crystal & system & theory & remark & result \\
\hline
hydroxylated α-cristobalite SiO2(101) (4.9 OH/nm², single silanols) & etch step (*O)3Si(NH2) + HCl(g) → (*O)3SiCl + NH3(g) (HCl replacing NH2), supercell cross-section 1.63 nm² & transition-state theory on RPBE//r²SCAN+rVV10 & r2SCAN+rVV10 missed its lab check on barriers; a higher saddle may lie on the way; the saddle covers only a later part of the step & decadic logarithm of the barrier-crossing frequency per vacant site in s⁻¹ from the gas at 1 Torr and 25 °C -6.9; decadic logarithm of the barrier-crossing frequency per vacant site in s⁻¹ from the gas at 1 Torr and 250 °C -2.8; decadic logarithm of the barrier-crossing frequency per vacant site in s⁻¹ from the gas at 1 Torr and 600 °C -0.6; log10 of the rate constant in s⁻¹ for reaction from the adsorbed state at 25 °C -2.2; log10 of the rate constant in s⁻¹ for reaction from the adsorbed state at 250 °C 4.5; log10 of the rate constant in s⁻¹ for reaction from the adsorbed state at 600 °C 8.2 \\
InN(0001) 2×2 (N adatoms, H-covered) & reaction Ga(CH3)3(g) + H* → Ga(CH3)2* + CH4(g) (exchange with a surface group; the molecule's C atom bonds to the surface group's H atom, and the rest of the molecule stays on the surface) at a surface N adatom, periodic surface cell, 1.30 nm² & transition-state theory on RPBE//r²SCAN+rVV10 & not checked against measurements & log10 of the number of barrier crossings per second per free site from the gas at 1 Torr, 400 °C -4.6; log10 of the number of barrier crossings per second per free site from the gas at 1 Torr, 550 °C -3.5; log10 of the number of barrier crossings per second per free site from the gas at 1 Torr, 700 °C -2.8; log10 of the rate constant in s⁻¹ from an intermediate at 400 °C 1.0; log10 of the rate constant in s⁻¹ from an intermediate at 550 °C 3.2; log10 of the rate constant in s⁻¹ from an intermediate at 700 °C 4.8 \\
GaN(10-10) passivated with one NH2 group per top-layer Ga and one H atom per top-layer N & reaction NH2* + MeOH → OMe* + NH3 (surface group's replacement), slab area 0.99 nm² per cell & transition-state theory on HSE06-D3(BJ)//r²SCAN+rVV10 & not checked against measurements & log10 of the number of barrier crossings per second per free site from the gas at 1 Torr and 100 °C -5.3; log10 of the number of barrier crossings per second per free site from the gas at 1 Torr and 200 °C -4.0; log10 of the number of barrier crossings per second per free site from the gas at 1 Torr and 300 °C -3.2; log10 of the number of barrier crossings per second per free site from the gas at 1 Torr and 400 °C -2.5; log10 of the rate constant (s⁻¹) for reaction from the adsorbed state at 100 °C -2.7; log10 of the rate constant (s⁻¹) for reaction from the adsorbed state at 200 °C 0.3 \\
bare AlAs (110) surface & reaction SbH3(g) → SbH2* + H* (dissociative adsorption; SbH2 goes to the Al atom and H to the As atom) at two bonded surface atoms (bare Al and bare As), slab area 1.36 nm² per cell & transition-state theory on HSE06-D3(BJ)//r²SCAN+rVV10 & r2SCAN+rVV10 missed its lab check on barriers & log10 of the number of barrier crossings per second per free site from the gas at 1 Torr and 400 °C 2.5; log10 of the number of barrier crossings per second per free site from the gas at 1 Torr and 550 °C 2.6; log10 of the number of barrier crossings per second per free site from the gas at 1 Torr and 700 °C 2.7; log10 of the rate constant (s⁻¹) for reaction from the adsorbed state at 400 °C 5.9; log10 of the rate constant (s⁻¹) for reaction from the adsorbed state at 550 °C 7.2; log10 of the rate constant (s⁻¹) for reaction from the adsorbed state at 700 °C 8.0 \\
otherwise H-covered Ge(001)-2×1 & reaction Si2H6(g) → SiH3* + SiH3* (dissociative adsorption; SiH3 goes to the Ge atom and SiH3 to the Ga atom) at the two atoms of one dimer (bare Ge and bare Ga), 2.56 nm² cell & transition-state theory on HSE06-D3(BJ)//r²SCAN+rVV10 & r2SCAN+rVV10 missed its lab check on barriers & log10 of the number of barrier crossings per second per free site from the gas at 1 Torr, 300 °C 1.6; log10 of the number of barrier crossings per second per free site from the gas at 1 Torr, 400 °C 1.7; log10 of the number of barrier crossings per second per free site from the gas at 1 Torr, 500 °C 1.8; log10 of the rate constant in s⁻¹ from the adsorbed state at 300 °C 7.3; log10 of the rate constant in s⁻¹ from the adsorbed state at 400 °C 8.1; log10 of the rate constant in s⁻¹ from the adsorbed state at 500 °C 8.6 \\
Ge(111), with one F on each top Ge atom & etch step (*Ge)GeF3 + H2O(g) → *GeH + GeF3(OH)(g) (H2O breaking the last Ge-Ge back bond; once the site has reacted with 2 F2), 1.25 nm² cell & transition-state theory on HSE06-D3(BJ)//r²SCAN+rVV10 & r2SCAN+rVV10 missed its lab check on barriers; a higher saddle may lie on the way; an adsorbed atom starts beneath the surface; other bonds change too & decadic logarithm of the barrier-crossing frequency per vacant site in s⁻¹ from the gas at 1 Torr and 25 °C -0.6; decadic logarithm of the barrier-crossing frequency per vacant site in s⁻¹ from the gas at 1 Torr and 250 °C 0.4; decadic logarithm of the barrier-crossing frequency per vacant site in s⁻¹ from the gas at 1 Torr and 600 °C 1.2; log10 of the rate constant in s⁻¹ for reaction from the adsorbed state at 25 °C 2.3; log10 of the rate constant in s⁻¹ for reaction from the adsorbed state at 250 °C 7.2; log10 of the rate constant in s⁻¹ for reaction from the adsorbed state at 600 °C 9.9 \\
unpassivated Ag(111) surface & reaction CoCp(CO)2 → Co(C5H5)(CO)* + CO* (dissociative adsorption), periodic surface cell, 1.15 nm² & transition-state theory on rev-vdW-DF2//r²SCAN+rVV10 & r2SCAN+rVV10 missed its lab check on barriers & log10 of the number of barrier crossings per second per free site from the gas at 1 Torr, 100 °C -3.4; log10 of the number of barrier crossings per second per free site from the gas at 1 Torr, 200 °C -2.4; log10 of the number of barrier crossings per second per free site from the gas at 1 Torr, 300 °C -1.8; log10 of the number of barrier crossings per second per free site from the gas at 1 Torr, 400 °C -1.3; log10 of the rate constant in s⁻¹ from the adsorbed state at 100 °C 2.4; log10 of the rate constant in s⁻¹ from the adsorbed state at 200 °C 4.6 \\
β-Si3N4(0001) (NH2: 6.0/nm², NH: 6.0/nm²) & reaction B-N-H* + AlMe3 → B-N-AlMe2* + CH4 (next cycle's ligand exchange; following N-H* + BCl3 → N-BCl2* + HCl and then N-BCl2* + NH3 → N-BCl(NH2)* + HCl and then N-BCl(NH2)* + NH3 → N-B(NH2)2* + HCl; the grafted B is bonded to one NH of the surface), slab area 1.50 nm² per cell & transition-state theory on RPBE//r²SCAN+rVV10 & r2SCAN+rVV10 missed its lab check on barriers & log10 of the number of barrier crossings per second per free site from the gas at 1 Torr and 200 °C -8.4; log10 of the number of barrier crossings per second per free site from the gas at 1 Torr and 300 °C -7.1; log10 of the number of barrier crossings per second per free site from the gas at 1 Torr and 400 °C -6.2; log10 of the rate constant (s⁻¹) for reaction from the adsorbed state at 100 °C -2.3; log10 of the rate constant (s⁻¹) for reaction from the adsorbed state at 200 °C 1.0; log10 of the rate constant (s⁻¹) for reaction from the adsorbed state at 300 °C 3.1 \\
clean GaSb(110) & reaction Sb(CH3)3(g) → Sb(CH3)2* + CH3* (dissociative adsorption; Sb(CH3)2 goes to the Sb atom and CH3 to the Ga atom) at two bonded surface atoms (bare Ga and bare Sb), 1.58 nm² cell & transition-state theory on RPBE//r²SCAN+rVV10 & r2SCAN+rVV10 missed its lab check on barriers; a higher saddle may lie on the way & log10 of the number of barrier crossings per second per free site from the gas at 1 Torr, 400 °C -11.9; log10 of the number of barrier crossings per second per free site from the gas at 1 Torr, 550 °C -9.4; log10 of the number of barrier crossings per second per free site from the gas at 1 Torr, 700 °C -7.7 \\
uncovered InP(110) surface & reaction AlMe3 → AlMe2* + Me* (dissociative adsorption), periodic surface cell, 1.47 nm² & transition-state theory on RPBE//r²SCAN+rVV10 & r2SCAN+rVV10 missed its lab check on barriers & log10 of the number of barrier crossings per second per free site from the gas at 1 Torr, 400 °C -0.9; log10 of the rate constant in s⁻¹ from the adsorbed state at 100 °C 10.5; log10 of the rate constant in s⁻¹ from the adsorbed state at 200 °C 11.1 \\
hydroxylated anatase TiO2(001), with 4.7 terminal OH per nm² & etch step *Ti + *OH + HCl(g) → *Ti-Cl + H2O(g) (HCl turning OH into H2O), 1.28 nm^2 surface supercell & transition-state theory on rev-vdW-DF2//r²SCAN+rVV10 & not checked against measurements; the products lie above the transition state & common logarithm of the reaction frequency per free site in s⁻¹ at 25 °C, gas supplied at 1 Torr 0.7; common logarithm of the reaction frequency per free site in s⁻¹ at 250 °C, gas supplied at 1 Torr 1.1; common logarithm of the reaction frequency per free site in s⁻¹ at 600 °C, gas supplied at 1 Torr 1.3; log10 of the rate constant (s⁻¹) from the adsorbed state at 25 °C 2.9; log10 of the rate constant (s⁻¹) from the adsorbed state at 250 °C 6.8; log10 of the rate constant (s⁻¹) from the adsorbed state at 600 °C 8.7 \\
unpassivated Cu(110) surface & reaction N2H4 → NHNH2* + H* (dissociative adsorption), periodic surface cell, 1.08 nm² & transition-state theory on RPBE//r²SCAN+rVV10 & r2SCAN+rVV10 missed its lab check on barriers & log10 of the number of barrier crossings per second per free site from the gas at 1 Torr, 300 °C -3.8; log10 of the number of barrier crossings per second per free site from the gas at 1 Torr, 400 °C -3.0; log10 of the rate constant in s⁻¹ from the adsorbed state at 100 °C -0.1; log10 of the rate constant in s⁻¹ from the adsorbed state at 200 °C 2.6; log10 of the rate constant in s⁻¹ from the adsorbed state at 300 °C 4.5; log10 of the rate constant in s⁻¹ from the adsorbed state at 400 °C 5.8 \\
β-Ga2O3(010), hydroxylated, terminal OH 5.8 nm⁻², bridging OH 5.8 nm⁻² & reaction O-Sn(iPr)(NMe2)2* + H2O → O-Sn(iPr)(NMe2)(OH)* + HNMe2 (co-reactant's ligand exchange; following O-H* + Sn(iPr)(NMe2)3 → O-Sn(iPr)(NMe2)2* + HNMe2; the grafted Sn is bonded to one O and two OH of the surface), periodic surface cell, 1.37 nm² & transition-state theory on rev-vdW-DF2//r²SCAN+rVV10 & r2SCAN+rVV10 missed its lab check on barriers; a barrierless path may exist; a higher saddle may lie on the way; the barrier may be largely the molecule's release from another site; the products lie above the transition state; the reference surface relaxed to a lower form & log10 of the number of barrier crossings per second per free site from the gas at 1 Torr, 100 °C 5.0; log10 of the number of barrier crossings per second per free site from the gas at 1 Torr, 200 °C 4.2; log10 of the number of barrier crossings per second per free site from the gas at 1 Torr, 300 °C 3.6; log10 of the number of barrier crossings per second per free site from the gas at 1 Torr, 400 °C 3.2; log10 of the rate constant in s⁻¹ from the adsorbed state at 100 °C 5.2; log10 of the rate constant in s⁻¹ from the adsorbed state at 200 °C 6.7 \\
otherwise hydrogen-covered silicon (111) surface & reaction Si3H8(g) → SiH(SiH3)2* + H* (dissociative adsorption) at two neighbouring top atoms (bare Si and bare Si), periodic surface cell, 1.15 nm² & transition-state theory on r²SCAN+rVV10 & this method missed its lab check on barriers; a lower path may exist & log10 of the number of barrier crossings per second per free site from the gas at 1 Torr, 400 °C 2.8; log10 of the number of barrier crossings per second per free site from the gas at 1 Torr, 600 °C 2.5; log10 of the number of barrier crossings per second per free site from the gas at 1 Torr, 800 °C 2.4; log10 of the number of barrier crossings per second per free site from the gas at 1 Torr, 1000 °C 2.3; log10 of the rate constant in s⁻¹ from the adsorbed state at 400 °C 12.0; log10 of the rate constant in s⁻¹ from the adsorbed state at 600 °C 12.1 \\
amorphous Si2N2O with 1.7 NH2, 3.4 OH and 3.4 NH per nm² & etch step (*N)(*O)2Si(NH2) + HF(g) → (*N)(*O)2SiF + NH3(g) (HF replacing NH2, with a neighbouring group of the surface as the proton's relay), at the Si that starts bonded to O at 1.63, O at 1.64, N at 1.71 and N at 1.72 Å, whose 1.71 Å bond breaks, 1.18 nm² cell & transition-state theory on r²SCAN+rVV10 & this method missed its lab check on barriers; its edge-sharing tetrahedra may be unusually reactive; one patch of a glass that a learned potential made; one site of one small amorphous model; the surface is metastable, as it has a lower form & decadic logarithm of the barrier-crossing frequency per vacant site in s⁻¹ from the gas at 1 Torr and 250 °C 2.8; decadic logarithm of the barrier-crossing frequency per vacant site in s⁻¹ from the gas at 1 Torr and 600 °C 1.9; log10 of the rate constant in s⁻¹ for reaction from the adsorbed state at 25 °C -0.9; log10 of the rate constant in s⁻¹ for reaction from the adsorbed state at 250 °C 4.4; log10 of the rate constant in s⁻¹ for reaction from the adsorbed state at 600 °C 7.1 \\
bare Cu2O(111) & etch step CF4(g) → CF3 (near the surface, with no covalent bond to it) + F (on 1 Cu), with the surface's Cu-Cu and Cu-Cu formed (CF4 breaking its C-F bond), 1.24 nm² cell & transition-state theory on HSE06-D3(BJ)//r²SCAN+rVV10 & not checked against measurements; its electronic state is in doubt; the surface is metastable, as it has a lower form & decadic logarithm of the barrier-crossing frequency per vacant site in s⁻¹ from the gas at 1 Torr and 25 °C -29.9; decadic logarithm of the barrier-crossing frequency per vacant site in s⁻¹ from the gas at 1 Torr and 250 °C -15.1; decadic logarithm of the barrier-crossing frequency per vacant site in s⁻¹ from the gas at 1 Torr and 600 °C -7.0; log10 of the rate constant in s⁻¹ for reaction from the adsorbed state at 25 °C -22.5; log10 of the rate constant in s⁻¹ for reaction from the adsorbed state at 250 °C -6.8 \\
AlN(10-10) with Al-OH and N-H surface groups, one on each top Al and N atom & reaction O-H* + InMe3 → O-InMe2* + CH4 (first ligand exchange), periodic surface cell, 0.93 nm² & transition-state theory on ωB97M-V//r²SCAN+rVV10 & r2SCAN+rVV10 missed its lab check on barriers & log10 of the number of barrier crossings per second per free site from the gas at 1 Torr, 100 °C 2.9; log10 of the number of barrier crossings per second per free site from the gas at 1 Torr, 200 °C 2.1; log10 of the number of barrier crossings per second per free site from the gas at 1 Torr, 300 °C 1.7; log10 of the number of barrier crossings per second per free site from the gas at 1 Torr, 400 °C 1.3; log10 of the rate constant in s⁻¹ from the adsorbed state at 100 °C 4.2; log10 of the rate constant in s⁻¹ from the adsorbed state at 200 °C 6.1 \\
unpassivated Ni(111) surface & reaction H2O → OH* + H* (dissociative adsorption), periodic surface cell, 0.83 nm² & transition-state theory on r²SCAN+rVV10 & this method missed its lab check on barriers & log10 of the number of barrier crossings per second per free site from the gas at 1 Torr, 100 °C -0.9; log10 of the number of barrier crossings per second per free site from the gas at 1 Torr, 200 °C -0.1; log10 of the number of barrier crossings per second per free site from the gas at 1 Torr, 300 °C 0.4; log10 of the number of barrier crossings per second per free site from the gas at 1 Torr, 400 °C 0.8; log10 of the rate constant in s⁻¹ from the adsorbed state at 100 °C 1.7; log10 of the rate constant in s⁻¹ from the adsorbed state at 200 °C 4.0 \\
otherwise hydrogen-covered germanium (001)-(2×1) surface & reaction SiHCl3(g) → SiHCl2* + Cl* (dissociative adsorption; SiHCl2 goes to the Ge atom and Cl to the Sn atom) at the two atoms of one dimer (bare Ge and bare Sn), periodic surface cell, 2.56 nm² & transition-state theory on rev-vdW-DF2//r²SCAN+rVV10 & r2SCAN+rVV10 missed its lab check on barriers & log10 of the number of barrier crossings per second per free site from the gas at 1 Torr, 300 °C -2.2; log10 of the number of barrier crossings per second per free site from the gas at 1 Torr, 400 °C -1.8; log10 of the number of barrier crossings per second per free site from the gas at 1 Torr, 500 °C -1.4; log10 of the rate constant in s⁻¹ from the adsorbed state at 300 °C 5.6; log10 of the rate constant in s⁻¹ from the adsorbed state at 400 °C 6.5; log10 of the rate constant in s⁻¹ from the adsorbed state at 500 °C 7.1 \\
diamond(001)-2×1 with H on all other surface sites & reaction NH3(g) → NH2* + H* (dissociative adsorption) at the two atoms of one dimer (bare C and bare C), periodic surface cell, 1.01 nm² & transition-state theory on ωB97M-V//r²SCAN+rVV10 with a CCSD(T) cluster correction & r2SCAN+rVV10 missed its lab check on barriers & log10 of the number of barrier crossings per second per free site from the gas at 1 Torr, 700 °C -0.7; log10 of the number of barrier crossings per second per free site from the gas at 1 Torr, 900 °C -0.1; log10 of the number of barrier crossings per second per free site from the gas at 1 Torr, 1100 °C 0.4 \\